At the B3LYP-D4/C-PCM level, the intermediate in the aqueous cleavage of the Ge-Ge bond of Ge(GeH3)(OH)2-GeH3 (a cluster model of germanium) by HF2⁻ (3 further explicit waters, etchant at 1 mol/L, associative path; at this point: adduct) shows a d(Ge–Ge) for the bond to the leaving group of 2.445 Å, a Ge–F distance to the incoming group of 2.029 Å and a ∠(new ligand–central atom–leaving group) of 90 deg.
According to B3LYP-D4/C-PCM, the second transition state in the aqueous cleavage of the Ge-Ge bond of GeH2(GeH3)-GeH3 (a cluster model of germanium) by F⁻ (3 further explicit waters, etchant at 1 mol/L, direct path with no adduct; at this point: Ge-O forms and H transfer) has a d(Ge–Ge) for the bond to the leaving group of 4.363 Å, an imaginary frequency (absolute value) of 1413 cm^-1, a forming Ge–O bond distance of 2.192 Å and an angle θ between the incipient bond and the bond to the leaving group (LG) of 42 deg.
According to B3LYP-D4/C-PCM, the intermediate in the aqueous oxidation of the Ge-Ge bond of GeHF2-GeH3 (a cluster model of germanium) by peracetic acid (3 further explicit waters, etchant at 1 mol/L, multistep oxidation; at this point: adduct) has a d(Ge–Ge) for the bond to the leaving group of 2.431 Å, a Ge–O distance to the incoming group of 1.899 Å and a ∠(new ligand–central atom–leaving group) of 111 deg.
According to B3LYP-D4/C-PCM, the second transition state in the aqueous cleavage of the Ge-Ge bond of Ge(GeH3)(OH)2-GeH3 (a cluster model of germanium) by H3PO4 (3 further explicit waters, etchant at 1 mol/L, associative path; at this point: Ge-Ge breaks) has a d(Ge–Ge) for the bond to the leaving group of 3.204 Å and an imaginary frequency (absolute value) of 80 cm^-1.
At the B3LYP-D4/C-PCM level, the second transition state in the aqueous cleavage of the Ge-Ge bond of GeH2(GeH3)-GeH3 (a cluster model of germanium) by water (helped by ethylenediamine) (3 further explicit waters, etchant at 1 mol/L, direct path with no adduct; at this point: H transfer) shows a d(Ge–Ge) for the bond to the leaving group of 4.252 Å and an imaginary frequency (absolute value) of 1338 cm^-1.
At the B3LYP-D4/C-PCM level, the first transition state in the aqueous oxidation of the Ge-Ge bond of GeHF2-GeH3 (a cluster model of germanium) by H2O2 (3 further explicit waters, etchant at 1 mol/L, multistep oxidation; at this point: Ge-O forms and 2 H transfers) shows a d(Ge–Ge) for the bond to the leaving group of 2.442 Å, an imaginary frequency (absolute value) of 609 cm^-1, a forming Ge–O bond distance of 2.029 Å and an angle θ between the incipient bond and the bond to the leaving group (LG) of 89 deg.
According to B3LYP-D4/C-PCM, the second transition state in the aqueous cleavage of the Ge-Ge bond of Ge(GeH3)F2-GeH3 (a cluster model of germanium) by water (3 further explicit waters, in pure water, direct path with no adduct; at this point: H transfer) has a d(Ge–Ge) for the bond to the leaving group of 4.325 Å and an imaginary frequency (absolute value) of 719 cm^-1.
According to B3LYP-D4/C-PCM, the first intermediate in the aqueous cleavage of the Ge-Ge bond of GeH2F-GeH3 (a cluster model of germanium) by HF2⁻ (3 further explicit waters, etchant at 1 mol/L, associative path; at this point: adduct) has a d(Ge–Ge) for the bond to the leaving group of 2.433 Å.